formula; symmetry; system; theory; result
TiNbSn4; I4/mcm; neutral vacant Ti site, 24-atom host supercell, chemical potentials taken from the elemental phases; DFT (r2SCAN); formation energy 1.59 eV
CuSn2GaO4; C2/m; F-for-O substitution (next to 1 Ga and 3 Sn), 1 out of 16; DFT (r2SCAN); "lattice constant a 11.89 Å; lattice constant b 3.171 Å; lattice constant c 6.113 Å; mean distance from the doped site to its 4 nearest neighbours 2.344 Å; change in volume per atom -0.816 %"
Ir2In3(0001) slab; P-3m1; 5.5 Å slab; r2SCAN+SOC; work function 4.66 eV
rock-salt YN; Fm-3m; Zr substituting for Y, 1 in 27; DFT-PBEsol; substitution energy -0.76 eV